Simulation summary

crystal; space group; theory; formation energy per atom [eV per atom]
InSI; P21/c; r2SCAN+rVV10; -0.68